DFT (r2SCAN) predicts that hexagonal Cd₂MnTe₃ (cadmium manganese telluride) (P6₃mc, No. 186) (remark: not the ground state; without LO-TO splitting) has a highest phonon wavenumber at q = 0 (without LO–TO splitting) of 197 cm⁻¹.
rVV10 gives orthorhombic Ni₂Se (nickel selenide) (Cmcm, No. 63) a computed Eg of 0.00 eV.
DFT (PBEsol) predicts that orthorhombic ordered Cd₀.₈Zn₀.₂Te (Imm2, No. 44) (remark: doubtful) has an average ε∞ of 9.090, a κl,avg (300 K) of 4.418 W/(m·K), a mean κ_lat of the monoisotopic crystal at room temperature of 4.479 W/(m·K) and a directionally averaged long-wavelength refractive index of 3.015.
MS-PBEl predicts that orthorhombic Y-Co-Al compound YCoAl₂ (Cmcm, No. 63) (+1.5% uniaxial strain along [100]) has a computed Eg of 0.00 eV.